Computed values

Crystal  Space group  Method  Remark  E_f [eV/atom]
francium aluminum germanide FrAlGe  P4/nmm  DFT-HSE06  doubtful: it includes the strain energy of another functional's geometry  -0.14
B2 GdCu  -  DFT-PBEsol  -  -0.18
Pt10GeSi4  C2/m  r²SCAN+SOC  doubtful: it includes the strain energy of another functional's geometry  -0.66
BeHgS2  I-42d  DFT-HSE06  -  -0.66
Sc2SnN  R-3m  r²SCAN+D3(BJ)  -  -1.47
intermetallic V₂Al₃  P4/m  optB86b-vdW  doubtful: it includes the strain energy of another functional's geometry  -0.21
intermetallic La₆PtMg₂  P6̄2m  DFT-PBEsol  -  -0.28
IrGaAl4  I41/amd  vdW-DF-cx  doubtful: it includes the strain energy of another functional's geometry  -0.38
Sc₄ZnC₂Bi  P6̄m2  r²SCAN+rVV10  doubtful: it includes the strain energy of another functional's geometry  -0.65
Pb3CdS2Se2  R-3m  PET-OMat-S (machine-learned potential)  -  -0.52
intermetallic Zr₄PtZn  C2/m  PET-OMAD-S (machine-learned potential)  -  -0.46
tantalum vanadium silicide TaV₂Si₆  C222  DFT (LDA)  doubtful: it includes the strain energy of another functional's geometry  -0.54
intermetallic AlTa₂W₅  Pm  LAK  doubtful: it includes the strain energy of another functional's geometry  -0.01
zirconium gallium antimonide Zr₆GaSb₂  P6̄2m  DFT-PBEsol  -  -0.70
YNi₂SiP  I4mm  WC  doubtful: it includes the strain energy of another functional's geometry  -1.05
nickel zinc germanide Ni₁₂ZnGe₃  Im3̄m  DFT-r2SCAN  doubtful: it includes the strain energy of another functional's geometry  -0.22